Simulation summary

1. β-CoAl, Zn(Al) defect, site fraction 1/16: HSE average DOS within approximately ±0.4 eV of the Fermi level 0.146 states/eV per atom
2. BaZnCl4(001) surface (Pbcn), slab thickness = 10.2 Å: vdW-DF2 computed minimum direct band gap 4.480 eV
3. FeAuSb4(110) surface (P2/m), slab thickness = 6.3 Å: r²SCAN mean nearest-neighbour distance 2.472 Å, height difference between the highest and lowest nuclei in the film 4.268 Å, min. internuclear distance 2.412 Å
4. KGaPo2(101) surface (I4/mcm), slab thickness = 11.0 Å: GGA-PBEsol γ_surf 0.3 J/m²